Boltzmann equation in the hybrid HSE06, with Zr's mass set to 12 gives Na2ZrTe3 (C2/m) (temperature: 300, mass of: Zr, mass: 12.0) an average lattice thermal conductivity at room temperature from the Boltzmann transport equation (HSE06, mass of one element changed) of 0.94 W/(m K), a maximum directional κ_lat at room temperature from the phonon BTE with HSE06 force constants and an artificial mass for one element of 1.14 W/(m K), a smallest principal value of the HSE06 BTE lattice thermal conductivity tensor at room temperature with the mass of one element artificially altered of 0.65 W/(m K), a HSE06 BTE anisotropy factor of κ_lat (max/min over directions) at room temperature with the mass of one atomic species changed of 1.75, an average isotopically pure lattice thermal conductivity at room temperature (BTE, HSE06, atomic mass of one element changed) of 0.94 W/(m K) and a mean relative phonon linewidth at room temperature (BTE, HSE06, one element's mass changed) of 7.30 %.

r²SCAN+U gives β-chromium(III) phosphate a formation enthalpy of -2.47 eV/atom.

r²SCAN gives xenotime-type lutetium arsenate a calculated band-gap energy of 4.71 eV.

r²SCAN gives the (101) surface of Sc6Fe2Cd (Immm) a γ_surf of 1.40 J/m^2.

r²SCAN+rVV10 gives a Cu2 In1 S3(33-1) slab (Cc) a γ_surf of 0.71 J/m^2.

r²SCAN predicts that As1 Ru1 Ta1 (Pnma) has a mass density of 13.04 g/cm³, a ΔE vs. competing phases of 85 meV atom⁻¹, a cohesive energy Ec of 6.12 eV/atom and a DOS at the Fermi level of 0.22 per eV per atom.

r²SCAN predicts that Mn1 Ru1 (Pm-3m) has a largest site-resolved magnetic moment of 3.41 μB, a spontaneous magnetization of 1.37 T, an abs(P(EF)) of 62 % and an energy by which FM order is favored over the best competing order of 28 meV per magnetic atom.

r²SCAN, intrinsic part, bands filled at 300 K predicts that Bi2 Ge2 Hg1 (I4/mmm) has a r²SCAN intrinsic SHC for a spin current polarized along its flow direction of 9 ħ/e S/cm and a spin Hall conductivity (r2SCAN) of 42 ħ/e S/cm.

r²SCAN+U predicts that Ge1 Mn1 Na2 O4 (Pc) has a largest site-resolved magnetic moment of 4.04 μB, a spontaneous magnetization of 0.00 T and an energy by which FM order is favored over the best competing order of -1 meV per magnetic atom.

r²SCAN gives mazorite (barium orthophosphate) a r2SCAN-calculated ε_inf of 3.14.

harmonic phonons in HSE06 (as a correction to r²SCAN's) gives SrAg2O2 (I41/amd) an ω_max(Γ) (HSE06, no LO-TO splitting) of 540 cm⁻¹, a HSE06 most negative phonon frequency (0 if no imaginary modes) of -120 cm⁻¹, a HSE06 frequency of the softest zone-centre optic mode (negative when imaginary) of -68 cm⁻¹, a lowest HSE06 vibrational wavenumber among modes doubling the primitive unit cell (imaginary modes listed as negative) of -120.1 cm⁻¹ and an upper limit of the phonon spectrum calculated with HSE06 of 594 cm⁻¹.

r²SCAN gives TiMoB (Cmcm) a K0 of 233 GPa.

r²SCAN predicts that Tl3VO4 (thallium(I) orthovanadate) (Imm2) has a volume of 19.7 Å³/atom.

r²SCAN, harmonic gives Ga2 Mg1 Sc1 (P4/mmm) a minimum optical phonon frequency at q = 0 (r2SCAN, imaginary given as negative) of 125 cm⁻¹, a highest Γ-point phonon frequency without LO-TO splitting (r2SCAN) of 248 cm⁻¹, a minimum r2SCAN phonon frequency at cell-doubling zone-boundary points (negative if imaginary) of 49 cm⁻¹, a largest imaginary phonon frequency (r2SCAN, given as negative, 0 if none) of 0 cm⁻¹, an upper limit of the r2SCAN phonon spectrum of 282 cm⁻¹ and a ⟨ωph⟩ (r2SCAN) of 160 cm⁻¹.

r²SCAN+rVV10 gives As2TeSe2 (R3m) a volume of 24.7 Å³/atom.

r²SCAN predicts that F6 Pd1 Zr1 (R-3) has a K0 of 12 GPa.

r²SCAN predicts that ZrAs2 (Pnma) has a mass density of 6.95 g/cm³, a ΔE vs. competing phases of -71 meV atom⁻¹, a cohesive energy Ec of 4.77 eV/atom and a DOS at the Fermi level of 0.12 per eV per atom.

full matrix elements in PBEsol, on HSE06's bands predicts that O3 Sr1 Zn2 (Immm) has an electron mobility μe (full matrix elements) of 130 cm²/Vs.

HSE gives Se4 Si1 Zn2 (I-42m) a formation enthalpy of -0.71 eV/atom.

r²SCAN gives Ge7 Ho1 Rh3 (R-3c) a hyperbolic window width ΔE of 0.00 eV, a chroma √(a*² + b*²) of 1, a L* value of 77, a redness (a*) of 0.00, a CIELAB yellow-blue coordinate b* of -1 and a minimum ħω_p over polarizations of 1.77 eV.

strained cells' levels (r²SCAN, without spin-orbit coupling) predicts that S3 Se1 Zn4 (R3m) has an electron DP constant of 6.6 eV.

r²SCAN predicts that Ba6 Cd2 Zn1 (Fmmm) has a formation enthalpy of -0.22 eV/atom.

r²SCAN predicts that Ag4SiO4 (silver orthosilicate) (P42/n) has a mass density of 6.65 g/cm³, a ΔE vs. competing phases of -9 meV atom⁻¹ and a cohesive energy Ec of 4.17 eV/atom.

r²SCAN gives Al8 Mn4 Th1 (I4/mmm) a volume of 16.0 Å³/atom.

r²SCAN gives an Ag5 Au4 Sn1(122) slab (P-1) a γ_surf of 0.81 J/m^2.

r²SCAN+rVV10 predicts that Sc2 Te4 Zr1 (C2/m) has a magnetic moment of 0.00 μ_B/atom.

evGW0 predicts that La1 O1 P1 Zn1 (P4/nmm) has a calculated band-gap energy of 1.85 eV. Measurements on it find a band gap of 1.5 eV (approximate).

r²SCAN+rVV10 predicts that Ag1 In5 Te8 (P-42m) has a volume of 34.9 Å³/atom.

r²SCAN gives Bi2MnSe4 (manganese bismuth selenide) (C2/m) a shear modulus μ of 12 GPa and a Young's modulus E of 31 GPa.

r²SCAN predicts that Na2 O13 Si5 Sr2 (P-1) (temperature: 300) has a c-axis phonon thermal conductivity κph at room temperature (Boltzmann transport equation, r²SCAN meta-GGA) of 1.69 W/(m K).

r²SCAN+rVV10 predicts that BaCa2Sb2 (P-3m1) has a volume of 38.5 Å³/atom.

r²SCAN predicts that Al3 Fe3 Mn2 (Immm) has a magnetic moment of 0.00 μ_B/atom.